Simulation summary

crystal	space group	case	functional	result
tetragonal Zn4Ti3Hf	P4/mmm	neutral vacant Hf site (VHf), 32-atom cell, from the pure elements	SevenNet-l3i5+D3(BJ) (machine-learned potential)	defect formation energy 1.98 eV
(11-20) rhombohedral TiBaF6 surface	R-3m	14.8 Å film	DFT-r2SCAN	ionization potential 9.52 eV